VAlO3 (R-3, #148), (0001) surface plane, thickness t = 9.1 Å by r²SCAN => density of states N(E) averaged over approximately EF ± 0.2 eV 0.615 states/eV per atom, spin polarization P close to the Fermi level 100 %, maximum atom-resolved spin moment 1.814 Bohr magnetons
alpha-Fe by GGA-PBE => density of states N(E) averaged over approximately EF ± 0.2 eV 0.927 states/eV per atom, mean Fermi speed 4.240 10⁵ m/s, spin polarization P close to the Fermi level 45.34 %, maximum atom-resolved spin moment 2.130 Bohr magnetons; vs experiment: ordered moment 2.18 μB (for Fe, spin moment, 3d plus 4s, neutron diffraction)
CoN (F-43m, #216) by GGA-PBE => density of states N(E) averaged over approximately EF ± 0.2 eV 0.755 states/eV per atom, mean Fermi speed 4.825 10⁵ m/s
MoReS3Se (Pm, #6), two-dimensional crystal, thickness of 2 layers by revPBE => density of states N(E) averaged over approximately EF ± 0.2 eV 0.477 states/eV per atom
TiSi (Cmmm, #65), (1 0 0) surface plane, thickness t = 5.4 Å by LDA => density of states N(E) averaged over approximately EF ± 0.2 eV 0.913 states/eV per atom
K2Au3 (Immm, #71), (1 0 0) surface plane, thickness t = 9.7 Å by GGA-PBEsol => density of states N(E) averaged over approximately EF ± 0.2 eV 0.170 states/eV per atom
TaMo4 (Fmmm), (010) surface, 6.7 Å film by LDA => density of states N(E) averaged over approximately EF ± 0.2 eV 1.022 states/eV per atom
GaP, (10-10) thin film, ≈10 Å thick, P → Sb substitution at the outermost P sites by GGA-PBE (remark: doubtful) => density of states N(E) averaged over approximately EF ± 0.2 eV 0.122 states/eV per atom
La2Sn (P63/mmc), (10-10) surface, 4.9 Å film by GGA-PBE => density of states N(E) averaged over approximately EF ± 0.2 eV 1.691 states/eV per atom
rammelsbergite (NiAs2) (Pnnm), (100) surface, 11.7 Å film by GGA-PBE => density of states N(E) averaged over approximately EF ± 0.2 eV 0.351 states/eV per atom
alpha-Zr (P63/mmc), (10-10) surface, 11.0 Å film by r²SCAN => density of states N(E) averaged over approximately EF ± 0.2 eV 1.266 states/eV per atom
VSnS2Se2 (Pm, #6), two-dimensional crystal, 1 layer thick by LDA => density of states N(E) averaged over approximately EF ± 0.2 eV 0.458 states/eV per atom, spin polarization P close to the Fermi level 41.35 %
ZrAl3, (100) thin film, thickness ≈ 8 Å by r2SCAN+rVV10 => density of states N(E) averaged over approximately EF ± 0.2 eV 0.620 states/eV per atom
WMoN2 (P-3m1), (10-10) surface, 4.9 Å film by r2SCAN+D3(BJ) (remark: doubtful) => density of states N(E) averaged over approximately EF ± 0.2 eV 0.360 states/eV per atom
Nb2C (P-3m1, #164) by GGA-PBE => density of states N(E) averaged over approximately EF ± 0.2 eV 0.471 states/eV per atom
ordered PtGe0.5Si0.5 (Pmn2_1, #31), (1 0 0) surface plane, thickness t = 7.3 Å by GGA-PBEsol => density of states N(E) averaged over approximately EF ± 0.2 eV 0.427 states/eV per atom